First-principles data

Formula, Case, Functional, Remark, Result
α-cristobalite SiO2(101) with 4.9 single silanols per nm², "band of the O-H stretch of weakly hydrogen-bonded OH bonded to Si (the lower in wavenumber of 2 such; 3 modes per cell) at the reacting site before the step O-H* + Si(nPr)(OMe)3 → O-Si(nPr)(OMe)2* + MeOH, 1.6 nm² cell", r2SCAN+rVV10, not checked against measurements, "infrared intensity I⊥ (per cell, field perpendicular to the surface plane) 54 km/mol"
β-phase Si3N4 (0001) surface with areal densities of 6.0 NH2/nm² and 6.0 NH/nm², "band of the scissor of NH2 bonded to Hf (mixed with the scissor of NH2 bonded to Si; one mode per cell) at the reacting site before the step N-Hf(NH2)(NMe2)2* + NH3 → N-Hf(NH2)2(NMe2)* + HNMe2 (earlier: Hf(NMe2)4 binds at N-H and loses NMe2 as HNMe2, then NH3 replaces the grafted group's NMe2 with NH2, releasing HNMe2), A_cell = 1.5 nm²", r2SCAN+rVV10, not checked against measurements, "infrared intensity I⊥ (per cell, field perpendicular to the surface plane) 6.2 km/mol"
a-InGaZnO4 (6.9 OH/nm²), "band of the C-H stretch of CH bonded to two C and O (one mode per cell) at the reacting site before the step O-AlMe(OiPr)* + H2O → O-Al(OH)(OiPr)* + CH4 (earlier: AlMe2(OiPr) monomer binds at O-H and loses Me as CH4), A_cell = 1.2 nm²", DFT-PBEsol, "not checked against measurements; one small patch, and a learned potential made the glass; rough, from few k-points", IR intensity per cell summed over both in-plane directions 6.3 km/mol
clean Rh(111) surface, "band of the symmetric Rh-Al stretch of Al bonded to two C and three Rh (mixed with the motion of the slab's own bonds; one mode per cell) at the reacting site after the step AlMe3 → AlMe2* + Me*, A_cell = 1.0 nm²", DFT-PBEsol, not checked against measurements; the product may have lower forms, "infrared intensity I⊥ (per cell, field perpendicular to the surface plane) 3.3 km/mol"